GeHoLi(21-31) [P-62m, #189] | r²SCAN | γ_surf: 1.3 J m⁻²
Al₃Ga₄H₄K₈MnO₂₀(001) [P1, #1], nonmagnetic calculation | r²SCAN | γ_surf: 0.1 J m⁻²
iron(III) selenide(011) [Pmmn, #59] | r²SCAN | γ_surf: 0.2 J m⁻²
Ba₂Cu₃O₇Sr(111) [Pmmm, #47] | r²SCAN (remark: perhaps lowered by a distortion) | γ_surf: 1.0 J m⁻²
FeMnTe₂(111) [Pmma, #51] | r2SCAN+rVV10 (remark: perhaps lowered by a distortion) | γ_surf: 0.4 J m⁻²
CuO₃Y(111) [Pnma, #62] | r2SCAN+U (remark: may be polar) | γ_surf: 1.4 J m⁻²
B₄C₃Ta₂TiW₂(10-11) [P-6m2, #187] | GGA-PBEsol | γ_surf: 3.9 J m⁻²
Ca₃S₅Zn₂(110) [Pnma, #62] | r²SCAN | γ_surf: 0.8 J m⁻²
Mo₂NdO₇(100) [Pnma, #62] | r²SCAN | γ_surf: 0.1 J m⁻²
HfMn₂Ti₄(20-25) [R-3m, #166] | r²SCAN | γ_surf: 1.9 J m⁻²
CaNi₂Si₂(001) [I4/mmm, #139], nonmagnetic calculation | r²SCAN | γ_surf: 1.4 J m⁻²
CdAs [Pbca], (100) surface | r²SCAN | γ_surf: 0.5 J m⁻²
Li₆Mn₂N₂OS(001) [P4bm, #100] | r²SCAN (remark: may be polar) | γ_surf: 0.8 J m⁻²
BaN₂Si(010) [Cmce, #64] | r²SCAN | γ_surf: 0.5 J m⁻²
Br₃C₂I₃Rb₈(0001) [R-3m, #166] | r²SCAN | γ_surf: 0.2 J m⁻²
copper(I) hexafluoroarsenate(01-12) [R-3, #148] | r²SCAN | γ_surf: 0.1 J m⁻²
wurtzite beryllium oxide(10-10) | r2SCAN+rVV10 | γ_surf: 1.8 J m⁻²
SbBr [P21/m], (102) surface | r2SCAN+rVV10 | γ_surf: 0.2 J m⁻²
AgOSbTh(111) [P4/nmm, #129] | r²SCAN | γ_surf: 0.9 J m⁻²
Ca₇N₄Pm₅Sn₂Tl₂(010) [P2/m, #10] | r2SCAN+rVV10 | γ_surf: 1.2 J m⁻²
GeNaO₅Ru(110) [C2/c, #15] | r²SCAN | γ_surf: 0.9 J m⁻²
Al₂CuN₄P(101) [I-42m, #121] | r²SCAN (remark: may be polar) | γ_surf: 2.6 J m⁻²
Fe3Co4 [C2/m], (311) surface | r²SCAN | γ_surf: 2.6 J m⁻²
V6InSb [Pm-3], (210) surface | r²SCAN | γ_surf: 2.0 J m⁻²